Ru(10-15) with adsorbed CH3CH2CH2CH2 was studied in r²SCAN+rVV10//rev-vdW-DF2 (remark: the same calculation in rev-vdW-DF2 missed its lab check), where its formation energy w.r.t. CH4(g) + H2(g) equals 1.54 eV.
adsorbed cyclo-C(CH2CH3)CH2CH2CH2CH2CH2 on the (110) surface of molybdenum was studied in optB88-vdW//rev-vdW-DF2 (remark: the same calculation in rev-vdW-DF2 missed its lab check), where its formation energy w.r.t. CH4(g) + H2(g) equals 4.85 eV.